We ran r2SCAN+rVV10 on Fr5CuO2Po (P4/mmm) (uniaxially strained by +1.5% along [110]) and found that its strain energy is 0.606 meV per atom and its uniaxial stress (tension positive) is 0.314 GPa. When InGaN2 (I-42d) (+1% biaxial strain in the (001) plane, other dimensions held) is calculated with GFN1-xTB (tight binding), the strain energy is 1.802 meV per atom and the average in-plane normal stress (+ tensile, − compressive) is 1.887 GPa. We ran GFN1-xTB (tight binding) on InN (-3% biaxial strain parallel to (10-10)) and found that its strain energy is 12.71 meV per atom and its average in-plane normal stress (+ tensile, − compressive) is -3.967 GPa. We ran Tersoff (force field) on bromellite (BeO) (+1.8% shear deformation between [11-20] and [0001]) and found that its strain energy is 1.227 meV per atom and its stress in shear is 2.963 GPa.